| compound | symmetry | method | result |
|---|---|---|---|
| TiMnSi2 | Pbam | r²SCAN | mean Bader basin volume (Ti) 9.9 Å³; mean Bader basin volume (Mn) 11.6 Å³; mean Bader basin volume (Si) 15.6 Å³ |
| Ca3Pd2Sb3 | Cmcm | r²SCAN | absorption of a small sphere in water (400 to 700 nm) 14 μm²/μm³; absorption of a small sphere in water (700 to 1350 nm) 5.7 μm²/μm³ |
| CrTiO4 | P2/c | r2SCAN+U | shear modulus 107 GPa; Young's modulus 279 GPa; Poisson ratio 0.31; density 4.61 g/cm³; hydrostatic bulk modulus 240 GPa; universal anisotropy index 0.32 |
| RbAgMnCl4 | P2_1/m | HSE | calculated least direct gap 4.42 eV |